Simulation summary

orthorhombic Pd2RhTe2 (Ibam, No. 72) was studied in r²SCAN+rVV10, where its computed band-gap energy equals 0.00 eV.
the (001) orthorhombic ZrTiC surface (Imma, No. 74) was studied in r2SCAN, where its E_surf equals 1.94 J/m².
Within r2SCAN, cubic ZrFeSb (F-43m, No. 216) is found to have a ρ_calc of 7.59 g/cm³, a formation energy with respect to competing phases of 118 meV per atom, an energy of cohesion of 4.71 eV/atom and a total DOS at the Fermi energy of 0.38 per eV per atom.
Within r2SCAN, tetragonal YNi4In6 (I-42m, No. 121) is found to have a total magnetic moment per atom of 0.00 μB/atom.
orthorhombic CuCdAlS3 (C2221, No. 20) (bands: hse06, direction: fastest, kelvin: 300, field: 100, length: 50) was studied in ensemble Monte Carlo (on r²SCAN's valleys corrected by HSE06), where its maximum electron drift velocity equals 1.82 10⁷ cm/s, its E-field to attain 90% of max. electron velocity equals 51 kV/cm, its field Ep at the maximum of the electron velocity-field characteristic equals 70 kV/cm, its electron drift velocity reduction from E_peak to 2E_peak equals 34 %, its electron drift velocity vd at E = 100 kV/cm equals 1.58 10⁷ cm/s and its average energy per electron in an electric field of 100 kV/cm equals 0.596 eV.
Within rev-vdW-DF2, monoclinic Sb4O5Br2 (P21/c, No. 14) is found to have a ρ_calc of 5.20 g/cm³ and a formation energy with respect to competing phases of -6 meV per atom.
Within PBEsol, NdPt3B (P4mm) is found to have a lowest principal resistivity ρ_min at 300 K (phonon scattering only) of 8.11 μΩ·cm, a ρ_max/ρ_min over crystal directions of 1.10, a phonon-limited electrical resistivity at 77 K from the Ziman formula of 1.50 μΩ·cm, a temperature coefficient of the phonon-limited resistivity at 300 K of 0.379 % per K, a Drude transport lifetime τtr at T = 300 K of 40.1 fs and a ħω_p (PBEsol) of 3.76 eV.
Within r²SCAN+DMFT at 600 K, Cu5O2(AsO4)2 (P-1) (double counting: following, kelvin: 600) is found to have a magnetic-ion character at the poorer band edge in DMFT, set to 0 if gapless or if a wide band determines the gap of 54 %.
Within r²SCAN+rVV10, monoclinic Cs2BeO2 (P21/c, No. 14) is found to have an E_form of -2.02 eV/atom.
Experimentally, Na2Mn(SO4)2 (phase not stated) has a formation enthalpy of -585.5 kcal/mol (298 K). monoclinic Na2Mn(SO4)2 (C2/c, No. 15) was studied in r²SCAN+U, where its E_form equals -1.96 eV/atom.
orthorhombic Ca2Ge was studied in HSE06, where its computed band-gap energy equals 0.74 eV.
the (101) monoclinic Ag2Ga2Te3S surface (C2, No. 5) was studied in r2SCAN, where its E_surf equals 0.30 J/m².
K3SbSe4 (R3c) was studied in r²SCAN+rVV10, where its ρ_calc equals 3.67 g/cm³, its formation energy with respect to competing phases equals -30 meV per atom and its energy of cohesion equals 3.07 eV/atom.
tetragonal MnAl4 (I4/m, No. 87) was studied in r2SCAN, where its largest local moment equals 3.14 Bohr magnetons, its μ_0M_s equals 0.00 T, its absolute spin polarisation at the Fermi level equals 0.00 % and its E(lowest non-FM order) − E(FM) equals -152 meV per magnetic atom.
Within r2SCAN, orthorhombic YNiRh2Si2 (Imma, No. 74) is found to have a ρ_calc of 7.57 g/cm³, a formation energy with respect to competing phases of 11 meV per atom, an energy of cohesion of 5.84 eV/atom and a total DOS at the Fermi energy of 0.33 per eV per atom.
In experiments on MoC (P-6m2), the density is 8.7 g/cm³ (γ, hexagonal). Within r²SCAN+rVV10, gamma-MoC is found to have a ρ_calc of 8.71 g/cm³, a formation energy with respect to competing phases of -79 meV per atom, an energy of cohesion of 7.04 eV/atom and a total DOS at the Fermi energy of 0.19 per eV per atom.
Within r²SCAN+rVV10, trigonal GaSiO3 (P-31m, No. 162) is found to have a cell volume per atom of 11.4 Å^3/atom.
As measured, In3PS3 (cubic) has a density of 4.99 g/cm³. monoclinic In3PS3 (Cm, No. 8) was studied in r²SCAN+rVV10, where its ρ_calc equals 4.26 g/cm³ and its energy of cohesion equals 3.55 eV/atom.
orthorhombic UWO5 (P2221, No. 17) was studied in r2SCAN (remark: without scattering by electrons or spins), where its r2SCAN phonon thermal conductivity in the a direction at 300 K from Boltzmann transport theory equals 11.27 W m-1 K-1, its r2SCAN lattice thermal conductivity κL in the b direction at 300 K from the phonon Boltzmann equation equals 7.76 W m-1 K-1, its c-axis lattice thermal conductivity at 300 K from the Boltzmann transport equation with r2SCAN equals 9.40 W m-1 K-1, its isotropic average of the lattice thermal conductivity tensor at 300 K without isotopic disorder (phonon Boltzmann equation, r2SCAN meta-GGA) equals 9.50 W m-1 K-1 and its maximum directional lattice thermal conductivity at 300 K from the Boltzmann transport equation with r2SCAN equals 11.27 W m-1 K-1.
orthorhombic HfAu3 (Pmmn, No. 59) was studied in r2SCAN, where its compression modulus equals 168 GPa.
orthorhombic BaCr2O4 (Pmmn, No. 59) was studied in HSE06, where its computed minimum vertical gap between the valence and conduction bands equals 4.10 eV and its bandgap calculated with spin–orbit coupling (SOC) equals 3.75 eV.
Within a photodiode's simulation (drift-diffusion, with HSE06's gap and AMSET on r²SCAN's bands), monoclinic Ca2Pb3O8 (C2/m, No. 12) is found to have a PD bandwidth of 5.45 GHz, a bandwidth-efficiency product of 5.45 GHz, a saturation current density J_sat of 385.0 A/cm² and a quantum efficiency at a wavelength of 355 nm of 100 %.
Within DD-r²SCANH with spin-orbit coupling, monoclinic AgMgGaSe3 (Cm, No. 8) is found to have a lowest direct band-to-band transition energy minus band gap in DD-r2SCANH of 0.05 eV.
cubic InAl3As4 (P-43m, No. 215) was studied in r2SCAN, where its computed minimum vertical gap between the valence and conduction bands equals 1.88 eV.
Within r2SCAN, hexagonal TiMoC2 (P63/mmc, No. 194) is found to have an E_form of -0.63 eV/atom.
When ZrSi (Pnma) is measured, the density is 5.56 g/cm³ (B27 orthorhombic). Within r2SCAN, alpha-ZrSi (Pnma, No. 62) is found to have a ρ_calc of 5.61 g/cm³, a formation energy with respect to competing phases of -102 meV per atom, an energy of cohesion of 6.15 eV/atom and a total DOS at the Fermi energy of 0.22 per eV per atom.
Within HSE06, cubic SrSiO3 (Pm-3m, No. 221) is found to have a computed minimum vertical gap between the valence and conduction bands of 5.41 eV.
Within r2SCAN, the (101) double perovskite Sr2CuTeO6 surface is found to have an E_vac − E_VBM of 5.17 eV.
Within PBEsol, tetragonal Zr6Sn2O (P4/mnc, No. 128) (wavelength: 555, thickness: 200) is found to have a lowest principal plasma energy of 2.19 eV, a principal plasma energy ratio ħω_p,mid/ħω_p,max of 0.92, an optical reflectivity at a wavelength of 555 nm of 51 %, a LSPR quality factor −ε′/ε″ (λ = 555 nm) of 0.00, a lightness index L* of 76.7 and a CIELAB a* of 1.
Ba2TiOF6 (Cc) was studied in G₀W₀@r²SCAN, where its G0W0 onset of fast impact ionisation for electrons equals 12.01 eV, its computed G0W0 band gap used for the impact ionization rates equals 6.95 eV, its G0W0 onset of fast hole-initiated impact ionisation equals 15.7 eV and its hot-electron lifetime 15 eV above the conduction band edge (G0W0) equals 3.20 fs.
Within Boltzmann equation in r²SCAN, Sc3GaO6 (R-3) is found to have a ratio of coherence conductivity κc to total lattice thermal conductivity κL at 300 K (BTE with the r2SCAN functional) of 6.36 %, a max-to-min anisotropy ratio of the phonon thermal conductivity at 300 K from r²SCAN BTE calculations of 1.09, a 300 K lattice thermal conductivity (LTC) in the lowest-κ direction from r2SCAN Boltzmann transport calculations of 12.03 W m-1 K-1, an average frequency-normalised phonon linewidth at 300 K (Boltzmann transport, r2SCAN) of 1.53 % and a r2SCAN direction-averaged lattice thermal conductivity κL at 300 K of 12.7 W m-1 K-1.
Within r2SCAN, the (11-20) rhombohedral NaSr3IrO6 surface (R-3c, No. 167) is found to have an E_surf of 0.96 J/m².